Computed values

Formula & Symmetry & System & Functional & Remark & Result \\
\hline
Sr-Ca-Cu compound Sr2CaCu & P4mm, No. 99 & on the lattice of Sr2CaAu & PBEsol+D3(BJ) & doubtful & density of states within about 0.2 eV of the Fermi level 1.004 states/eV per atom; mean Fermi velocity 2.957 10⁵ m/s \\
Mg-Cu-Bi compound Mg2Cu3Bi & R-3m, No. 166 & - & DFT-r2SCAN & - & density of states within about 0.2 eV of the Fermi level 0.363 states/eV per atom \\
CdNSe3 & R-3, No. 148 & - & HSE06+D3(BJ) & - & density of states within about 0.2 eV of the Fermi level 0.132 states/eV per atom \\
HfW & Fd-3m & - & DFT-r2SCAN & - & density of states within about 0.2 eV of the Fermi level 0.998 states/eV per atom; mean Fermi velocity 5.649 10⁵ m/s \\
LaYSeTe & R3m, No. 160 & - & DFT-PBEsol & - & density of states within about 0.2 eV of the Fermi level 0.474 states/eV per atom; mean Fermi velocity 4.384 10⁵ m/s; shear modulus (Hill average) 30.49 GPa; Young's modulus (Hill average) 80.04 GPa; elastic constant C11 108.7 GPa; elastic constant C12 39.79 GPa \\
Y-Zr-Cu-Ga compound YZrCu2Ga2 & P-6m2, No. 187 & - & DFT-PBEsol & - & density of states within about 0.2 eV of the Fermi level 0.752 states/eV per atom; shear modulus (Hill average) 58.24 GPa; Young's modulus (Hill average) 147.6 GPa; elastic constant C11 210.9 GPa; elastic constant C12 63.93 GPa; elastic constant C13 75.16 GPa \\
Y2SiSe & P4/mmm, No. 123 & - & DFT-PBEsol & - & density of states within about 0.2 eV of the Fermi level 0.216 states/eV per atom; mean Fermi velocity 5.555 10⁵ m/s; shear modulus (Hill average) 46.41 GPa; Young's modulus (Hill average) 116.5 GPa; elastic constant C11 129.0 GPa; elastic constant C12 84.44 GPa \\
Ti2WAl3 & Cmmm & - & HSEsol+SOC & - & density of states within about 0.2 eV of the Fermi level 0.551 states/eV per atom \\